First-principles data

r2SCAN run on Y₃PdPt₂In₃ (P6̄2m), (101̄0) facet, a half-occupied layer of In termination above YPdIn finished: vacuum work function = 3.90 eV
r2SCAN with HSE06 band edges run on Y₂Hf₂O₅Se₂ (I4/mmm) finished: p-type pinning level above the valence band edge = -0.32 eV, depth of the n-type pinning level below EC = 0.52 eV
r2SCAN run on SiC (F-43m), Pd migration by the interstitial mechanism, 3C, charge 0 finished: migration barrier in all three dimensions = 1.86 eV
r2SCAN+U run on α-MnMoO4-type chromium(III) vanadate, (1 1 0) facet, O termination above O and Cr finished: shift of the outer O atoms toward the vacuum, relative to the slab midplane = -0.15 angstrom
r2SCAN run on Y₂Bi₂O₇ (P2₁), (1 0 1̄) facet, O termination above Bi, from the bulk band edges finished: electron affinity (EA) = 3.64 eV
r2SCAN with HSE06 band edges run on LiTa₃O₈ (C2/c), vacant oxygen site (Va_O), Wyck. 8f, x/a = 0.15, y/b = 0.05, z/c = 0.06 (remark: further charges may be stable) finished: (2+/1+) defect level above the top of the valence band = 3.76 eV, (2+/1+) defect level below the bottom of the conduction band = 1.18 eV, (1+/0) defect level above the top of the valence band = 3.94 eV, (1+/0) defect level below the bottom of the conduction band = 1.00 eV
r2SCAN run on wurtzite-stannite Cu₂HgGeS₄, (0 1 0) facet, 2 S termination above 2 Cu, from the bulk band edges finished: electron affinity (EA) = 4.80 eV
r2SCAN run on K2Y4Cu4Se9 (C2/m), (001) surface, ending in KCu over Se, from the bulk band edges finished: electron affinity (EA) = 3.27 eV
HSE06 run on BaCa2V2O8 (R-3), (0001) surface, ending in Ca over 3 O, from the bulk band edges finished: VBM depth below vacuum = 6.50 eV
r2SCAN with HSE06 band edges run on Cu₂GaAlSe₄ (I4̄2m), gallium antisite on the copper site (Ga_Cu), under the most favorable growth conditions for the defect (remark: further charges may be stable) finished: formation energy (charge +2, Fermi level at VBM) = -0.19 eV, formation energy (charge 0, Fermi level at VBM) = 1.89 eV
HSE06 run on Ag₂MnTeO₆ (R3), (0001) facet, Ag termination above 3 O and Mn, from the bulk band edges finished: electron affinity (EA) = 3.44 eV
r2SCAN+U run on GaCrTeO₆ (P4₂nm), (1 0 1) facet, O termination above Cr, from the bulk band edges finished: electron affinity (EA) = 4.09 eV
r2SCAN with HSE06 band edges run on B-type yttrium sesquioxide, substitutional calcium on the yttrium site (Ca_Y), 4i site at (0.19, 0, 0.14) finished: E_ZPL (electron capture, initial charge 0) = 4.77 eV, Franck-Condon shift dFC for capture of an electron by a center of charge 0 = 0.92 eV, mean phonon energy ħω for electron capture at q = 0 = 55 meV, Huang–Rhys factor S (lower bound, electron capture, q = 0) = 16.9, classical electron capture barrier for charge state 0 = 4.01 eV, luminescence band maximum for radiative capture of an electron by the defect with charge 0 = 3.85 eV
r2SCAN with HSE06 band edges run on CaB₂C₂ (I4/mcm), calcium self-interstitial (Caᵢ), under the most favorable growth conditions for the defect (remark: further charges may be stable) finished: defect formation energy at mid-gap = 2.51 eV
HSE06 run on monoclinic HfO2 (P21/c), S on O's site next to interstitial F (remark: S_O–F_i can rearrange into a lower defect) finished: defect magnetic moment μ in the q = +2 state = 1 μB, defect magnetic moment μ in the q = +1 state = 0 μB, defect magnetic moment μ in the q = -1 state = 0 μB
r2SCAN+rVV10 run on Y₆Ge₂Te₃S (C2/m), (0 0 1) facet, a half-occupied layer of S termination above Y finished: shift of the outer S atoms toward the vacuum, relative to the slab midplane = -0.19 angstrom